DFT results

1. a-Al$_2$O$_3$ with 7.2 F/nm², methoxo(methyl)bis(methylcyclopentadienyl)hafnium adsorbed, supercell area of 2.22 nm²: transition-state theory on ωB97M-V//r2SCAN+rVV10 (remark: not checked against measurements; one patch of a glass that a learned potential made; the slab has a lower form) Arrhenius activation energy of molecular desorption at 250 °C 2.23 eV, 150 °C rate constant for desorption as the intact molecule, as log10(k/s⁻¹) -5.9, 250 °C rate constant for desorption as the intact molecule, as log10(k/s⁻¹) -0.8, 350 °C rate constant for desorption as the intact molecule, as log10(k/s⁻¹) 2.6, 450 °C rate constant for desorption as the intact molecule, as log10(k/s⁻¹) 5.1
2. clean (110) surface of tungsten, HfCl4 adsorbed on a full inhibitor layer of pinacolborane (bound by HBpin → BC6H12O2* + ½ H2; 2.7 per nm²), less one molecule per cell,, supercell area of 1.48 nm²: transition-state theory on optB88-vdW//r2SCAN+rVV10 (remark: not checked against measurements; the inhibitors move aside, over an unknown barrier; with estimated vibrations) Arrhenius activation energy of molecular desorption at 250 °C 2.74 eV, 150 °C rate constant for desorption as the intact molecule, as log10(k/s⁻¹) -14.3, 250 °C rate constant for desorption as the intact molecule, as log10(k/s⁻¹) -8.1, 350 °C rate constant for desorption as the intact molecule, as log10(k/s⁻¹) -3.9
3. SiOCH, modeled as methylated amorphous SiO$_2$ with 2.8 Si-CH$_3$ and 1.4 OH per nm², bis(1-dimethylamino-2-propoxo)nickel adsorbed, supercell area of 1.45 nm²: transition-state theory on HSE06-D3(BJ)//r2SCAN+rVV10 (remark: not checked against measurements; one patch of a glass that a learned potential made; the slab may have a lower form) Arrhenius activation energy of molecular desorption at 250 °C 1.36 eV, 150 °C rate constant for desorption as the intact molecule, as log10(k/s⁻¹) 2.6, 250 °C rate constant for desorption as the intact molecule, as log10(k/s⁻¹) 5.7, 350 °C rate constant for desorption as the intact molecule, as log10(k/s⁻¹) 7.8, 450 °C rate constant for desorption as the intact molecule, as log10(k/s⁻¹) 9.3
4. disordered RuO2 layer on Ru(0001), with 3.8 OH per nm² (a model of ruthenium's native oxide), dichlorobis(cyclopentadienyl)hafnium adsorbed, 1.57 nm² cell: transition-state theory on rev-vdW-DF2//r2SCAN+rVV10 (remark: not checked against measurements; includes a rearrangement of the surface; its electronic state is in doubt; one patch of a glass that a learned potential made) Arrhenius activation energy of molecular desorption at 250 °C 1.12 eV, 150 °C rate constant for desorption as the intact molecule, as log10(k/s⁻¹) 4.9, 250 °C rate constant for desorption as the intact molecule, as log10(k/s⁻¹) 7.5, 350 °C rate constant for desorption as the intact molecule, as log10(k/s⁻¹) 9.2, 450 °C rate constant for desorption as the intact molecule, as log10(k/s⁻¹) 10.4
5. amorphous Si$_3$N$_4$ with surface densities of 4.3 NH$_2$ and 4.3 NH per nm², H2O adsorbed on a full inhibitor layer of 1,2,4-triazole (bound by triazole + NH2* → C2H2N3* + NH3; 3.4 per nm²), supercell area of 1.16 nm²: transition-state theory on ωB97M-V//r2SCAN+rVV10 (remark: r2SCAN+rVV10 missed its lab check on layers' densities and losses; one patch of a glass that a learned potential made; the slab has a lower form) Arrhenius activation energy of molecular desorption at 250 °C 0.69 eV, 150 °C rate constant for desorption as the intact molecule, as log10(k/s⁻¹) 8.4, 250 °C rate constant for desorption as the intact molecule, as log10(k/s⁻¹) 10.0, 350 °C rate constant for desorption as the intact molecule, as log10(k/s⁻¹) 11.0, 450 °C rate constant for desorption as the intact molecule, as log10(k/s⁻¹) 11.8
6. hydroxylated (0001) surface of hexagonal La$_2$O$_3$ with 10.0 OH groups per nm², tetrakis(dimethylamido)hafnium adsorbed on a full inhibitor layer of aniline (bound by aniline + OH* → C6H6N* + H2O; 3.3 per nm²), less one molecule per cell,, supercell area of 1.20 nm²: transition-state theory on rev-vdW-DF2//r2SCAN+rVV10 (remark: not checked against measurements; the slab has a lower form; the surface has many forms, and lower ones may exist; with estimated vibrations) Arrhenius activation energy of molecular desorption at 250 °C 0.67 eV, 150 °C rate constant for desorption as the intact molecule, as log10(k/s⁻¹) 11.1, 250 °C rate constant for desorption as the intact molecule, as log10(k/s⁻¹) 12.6
7. bare cubic TaN(100), distorted, tricarbonyl(cycloheptatriene)molybdenum adsorbed, 1.54 nm² cell: transition-state theory on optB88-vdW//r2SCAN+rVV10 (remark: not checked against measurements; a structure isn't fully relaxed; its electronic state is in doubt; the adsorbed molecule has a nearly broken bond; the ideal slab's distortion is peculiar to this cell) Arrhenius activation energy of molecular desorption at 250 °C 3.40 eV, 150 °C rate constant for desorption as the intact molecule, as log10(k/s⁻¹) -19.5, 250 °C rate constant for desorption as the intact molecule, as log10(k/s⁻¹) -11.8, 350 °C rate constant for desorption as the intact molecule, as log10(k/s⁻¹) -6.5, 450 °C rate constant for desorption as the intact molecule, as log10(k/s⁻¹) -2.8
8. clean (0001) surface of ruthenium, bis(acetylacetonato)dicarbonylruthenium adsorbed on a full inhibitor layer of bis(dimethylamino)dimethylsilane (bound by SiMe2(NMe2)2 → SiC6H17N2* + ½ H2; 1.9 per nm²), less one molecule per cell,, supercell area of 1.57 nm²: transition-state theory on r2SCAN+rVV10 (remark: not checked against measurements; with estimated vibrations) Arrhenius activation energy of molecular desorption at 250 °C 2.74 eV, log10 of the frequency factor for molecular desorption in s⁻¹ at 250 °C 20.4, 150 °C rate constant for desorption as the intact molecule, as log10(k/s⁻¹) -12.2, 250 °C rate constant for desorption as the intact molecule, as log10(k/s⁻¹) -6.0, 350 °C rate constant for desorption as the intact molecule, as log10(k/s⁻¹) -1.7
9. amorphous HfO$_2$ surface with an OH density of 6.7 nm⁻², tetraisopropoxohafnium adsorbed on a full inhibitor layer of bis(dimethylamino)dimethylsilane (bound by SiMe2(NMe2)2 + H* → SiC4H12N* + C2H7N; 1.7 per nm²), supercell area of 1.19 nm²: transition-state theory on HSE06-D3(BJ)//r2SCAN+rVV10 (remark: not checked against measurements; crowded by its periodic images; one patch of a glass that a learned potential made; with estimated vibrations) Arrhenius activation energy of molecular desorption at 250 °C 1.04 eV, 150 °C rate constant for desorption as the intact molecule, as log10(k/s⁻¹) 7.5, 250 °C rate constant for desorption as the intact molecule, as log10(k/s⁻¹) 9.9, 350 °C rate constant for desorption as the intact molecule, as log10(k/s⁻¹) 11.5
10. clean (110) surface of molybdenum, Si(NCO)4 adsorbed on a full inhibitor layer of aniline (bound by aniline → C6H6N* + ½ H2; 2.6 per nm²), less one molecule per cell,, supercell area of 1.54 nm²: transition-state theory on optB88-vdW//r2SCAN+rVV10 (remark: not checked against measurements; with estimated vibrations) Arrhenius activation energy of molecular desorption at 250 °C 2.91 eV, 150 °C rate constant for desorption as the intact molecule, as log10(k/s⁻¹) -11.0, 250 °C rate constant for desorption as the intact molecule, as log10(k/s⁻¹) -4.3, 350 °C rate constant for desorption as the intact molecule, as log10(k/s⁻¹) 0.1
11. TiN(111) with a complete layer of O on the next layer's N sites and H on every third O, carrying the product of O-H* + MoOF$_4$ → O-MoOF$_3$* + HF, H2 adsorbed, supercell area of 0.93 nm²: transition-state theory on rev-vdW-DF2//r2SCAN+rVV10 (remark: not checked against measurements) Arrhenius activation energy of molecular desorption at 250 °C 0.01 eV, 150 °C rate constant for desorption as the intact molecule, as log10(k/s⁻¹) 11.9, 250 °C rate constant for desorption as the intact molecule, as log10(k/s⁻¹) 11.9, 350 °C rate constant for desorption as the intact molecule, as log10(k/s⁻¹) 11.9, 450 °C rate constant for desorption as the intact molecule, as log10(k/s⁻¹) 11.9
12. wurtzite-type CoO(0001) surface with a bridging OH coverage of 5.7 nm⁻² (model of the native oxide of Co), trimethoxy(propyl)silane adsorbed, supercell area of 1.40 nm²: transition-state theory on rev-vdW-DF2//r2SCAN+rVV10 (remark: not checked against measurements; includes a rearrangement of the surface; this method nearly closes the oxide's gap) Arrhenius activation energy of molecular desorption at 250 °C 1.09 eV, 150 °C rate constant for desorption as the intact molecule, as log10(k/s⁻¹) 9.5, 250 °C rate constant for desorption as the intact molecule, as log10(k/s⁻¹) 12.0
13. clean (001) surface of C54-TiSi$_2$, bis(ethylbenzene)molybdenum adsorbed, supercell area of 1.57 nm²: transition-state theory on rev-vdW-DF2//r2SCAN+rVV10 (remark: not checked against measurements; a structure isn't fully relaxed; the adsorbed molecule has a nearly broken bond; the slab has a lower form) Arrhenius activation energy of molecular desorption at 250 °C 2.61 eV, 150 °C rate constant for desorption as the intact molecule, as log10(k/s⁻¹) -11.3, 250 °C rate constant for desorption as the intact molecule, as log10(k/s⁻¹) -5.3, 350 °C rate constant for desorption as the intact molecule, as log10(k/s⁻¹) -1.3, 450 °C rate constant for desorption as the intact molecule, as log10(k/s⁻¹) 1.6
14. clean (010) surface of orthorhombic NiSi (Pnma, b < a and b < c), tetrakis(dimethylamido)hafnium adsorbed on a full inhibitor layer of aniline (bound by aniline → C6H6N* + H*; 2.7 per nm²), less one molecule per cell,, supercell area of 1.13 nm²: transition-state theory on rev-vdW-DF2//r2SCAN+rVV10 (remark: not checked against measurements; the slab has a lower form; with estimated vibrations) Arrhenius activation energy of molecular desorption at 250 °C 0.88 eV, 150 °C rate constant for desorption as the intact molecule, as log10(k/s⁻¹) 8.5, 250 °C rate constant for desorption as the intact molecule, as log10(k/s⁻¹) 10.6, 350 °C rate constant for desorption as the intact molecule, as log10(k/s⁻¹) 11.9
15. amorphous WO3 with 4.1 OH per nm² (a model of tungsten's native oxide), carrying the product of O-H* + Mo(NtBu)2(NMe2)2 → O-Mo(NtBu)2(NMe2)* + HNMe2, H2 adsorbed, supercell area of 1.46 nm²: transition-state theory on r2SCAN+rVV10 (remark: not checked against measurements; one patch of a glass that a learned potential made; the precursor's own reaction is doubtful) Arrhenius activation energy of molecular desorption at 250 °C 0.01 eV, log10 of the frequency factor for molecular desorption in s⁻¹ at 250 °C 13.2, 250 °C rate constant for desorption as the intact molecule, as log10(k/s⁻¹) 13.0, 350 °C rate constant for desorption as the intact molecule, as log10(k/s⁻¹) 13.0, 450 °C rate constant for desorption as the intact molecule, as log10(k/s⁻¹) 13.0
16. clean (111) surface of copper, (cyclopentadienyl)tris(dimethylamido)hafnium adsorbed on a full inhibitor layer of thiophene (bound by thiophene → C4H3S* + ½ H2; 4.7 per nm²), less one molecule per cell,, supercell area of 1.48 nm²: transition-state theory on optB88-vdW//r2SCAN+rVV10 (remark: not checked against measurements; the inhibitors move aside, over an unknown barrier; with estimated vibrations) Arrhenius activation energy of molecular desorption at 250 °C 0.80 eV, 150 °C rate constant for desorption as the intact molecule, as log10(k/s⁻¹) 9.5, 250 °C rate constant for desorption as the intact molecule, as log10(k/s⁻¹) 11.4, 350 °C rate constant for desorption as the intact molecule, as log10(k/s⁻¹) 12.6
17. Si(100)-(2×1), with one H on each dimer atom, H2O adsorbed on a full inhibitor layer of butylphosphonic acid (bound by BuPO3H2 + H* → PC4H10O3* + H2; 5.1 per nm²), 1.18 nm² cell: transition-state theory on optB88-vdW//r2SCAN+rVV10 (remark: r2SCAN+rVV10 missed its lab check on layers' densities and losses) Arrhenius activation energy of molecular desorption at 250 °C 0.34 eV, 150 °C rate constant for desorption as the intact molecule, as log10(k/s⁻¹) 12.2, 250 °C rate constant for desorption as the intact molecule, as log10(k/s⁻¹) 13.0
18. clean CoSi$_2$(111) terminated by a Si-Co-Si trilayer, MoO2Cl2 adsorbed on a full inhibitor layer of butanethiol (bound by BuSH → C4H9S* + H*; 3.6 per nm²), less one molecule per cell,, supercell area of 1.10 nm²: transition-state theory on rev-vdW-DF2//r2SCAN+rVV10 (remark: not checked against measurements; with estimated vibrations) Arrhenius activation energy of molecular desorption at 400 °C 1.89 eV, 250 °C rate constant for desorption as the intact molecule, as log10(k/s⁻¹) 1.1, 400 °C rate constant for desorption as the intact molecule, as log10(k/s⁻¹) 5.1, 550 °C rate constant for desorption as the intact molecule, as log10(k/s⁻¹) 7.7
19. amorphous Si$_2$N$_2$O surface terminated with 1.7 NH$_2$, 3.4 OH and 3.4 NH groups per nm², tetrakis(tert-butoxo)hafnium adsorbed, supercell area of 1.18 nm²: transition-state theory on ωB97M-V//r2SCAN+rVV10 (remark: not checked against measurements; a lower, reacted state exists; crowded by its periodic images; one patch of a glass that a learned potential made; the slab has a lower form) Arrhenius activation energy of molecular desorption at 250 °C 1.40 eV, 150 °C rate constant for desorption as the intact molecule, as log10(k/s⁻¹) 5.9, 250 °C rate constant for desorption as the intact molecule, as log10(k/s⁻¹) 9.1, 350 °C rate constant for desorption as the intact molecule, as log10(k/s⁻¹) 11.3, 450 °C rate constant for desorption as the intact molecule, as log10(k/s⁻¹) 12.8
20. clean (0001) surface of cobalt, dicarbonyl(cyclopentadienyl)cobalt adsorbed on a full inhibitor layer of acetylacetone (enol) (bound by Hacac → C5H7O2* + ½ H2; 2.7 per nm²), less one molecule per cell,, supercell area of 1.47 nm²: transition-state theory on rev-vdW-DF2//r2SCAN+rVV10 (remark: not checked against measurements; with estimated vibrations) Arrhenius activation energy of molecular desorption at 250 °C 2.13 eV, 150 °C rate constant for desorption as the intact molecule, as log10(k/s⁻¹) -6.8, 250 °C rate constant for desorption as the intact molecule, as log10(k/s⁻¹) -1.9, 350 °C rate constant for desorption as the intact molecule, as log10(k/s⁻¹) 1.4
21. clean (111) surface of rhodium, bis(ethylcyclopentadienyl)ruthenium adsorbed on a full inhibitor layer of (dimethylamino)trimethylsilane (bound by SiMe3(NMe2) → SiC5H14N* + ½ H2; 2.0 per nm²), supercell area of 0.99 nm²: transition-state theory on rev-vdW-DF2//r2SCAN+rVV10 (remark: not checked against measurements; crowded by its periodic images; its electronic state is in doubt; r2SCAN+rVV10's magnetism here may be an artefact; with estimated vibrations) Arrhenius activation energy of molecular desorption at 250 °C 0.85 eV, 150 °C rate constant for desorption as the intact molecule, as log10(k/s⁻¹) 8.1, 250 °C rate constant for desorption as the intact molecule, as log10(k/s⁻¹) 10.1, 350 °C rate constant for desorption as the intact molecule, as log10(k/s⁻¹) 11.4
22. clean (111) surface of iridium, HfCl4 adsorbed on a full inhibitor layer of aniline (bound by aniline → aniline*; 1.3 per nm²), less one molecule per cell,, supercell area of 1.59 nm²: transition-state theory on optB88-vdW//r2SCAN+rVV10 (remark: not checked against measurements; a better pose may have been missed; with estimated vibrations) Arrhenius activation energy of molecular desorption at 250 °C 1.97 eV, 150 °C rate constant for desorption as the intact molecule, as log10(k/s⁻¹) -6.2, 250 °C rate constant for desorption as the intact molecule, as log10(k/s⁻¹) -1.7, 350 °C rate constant for desorption as the intact molecule, as log10(k/s⁻¹) 1.4
23. bare NiAl(110), MoCl5 adsorbed on a full inhibitor layer of butanethiol (bound by BuSH → C4H9S* + ½ H2; 6.5 per nm²), less one molecule per cell,, 0.92 nm² cell: transition-state theory on r2SCAN+rVV10 (remark: not checked against measurements; each molecule is taken to wait as the bound ion; the adsorbed precursor is ionized, so this holds only at about one per cell; the reference layer relaxed to a lower form; with estimated vibrations) Arrhenius activation energy of molecular desorption at 400 °C 1.54 eV, log10 of the frequency factor for molecular desorption in s⁻¹ at 400 °C 16.8, 250 °C rate constant for desorption as the intact molecule, as log10(k/s⁻¹) 2.0, 400 °C rate constant for desorption as the intact molecule, as log10(k/s⁻¹) 5.3, 550 °C rate constant for desorption as the intact molecule, as log10(k/s⁻¹) 7.4
24. hydroxylated rutile SnO2(110), with 4.7 terminal OH and 4.7 bridging OH per nm², bis(cyclopentadienyl)ruthenium adsorbed, 1.29 nm² cell: transition-state theory on HSE06-D3(BJ)//r2SCAN+rVV10 (remark: not checked against measurements; an electron probably moves on adsorption; sensitive to the slab's thickness) Arrhenius activation energy of molecular desorption at 250 °C 0.61 eV, 150 °C rate constant for desorption as the intact molecule, as log10(k/s⁻¹) 9.1, 250 °C rate constant for desorption as the intact molecule, as log10(k/s⁻¹) 10.5, 350 °C rate constant for desorption as the intact molecule, as log10(k/s⁻¹) 11.5, 450 °C rate constant for desorption as the intact molecule, as log10(k/s⁻¹) 12.1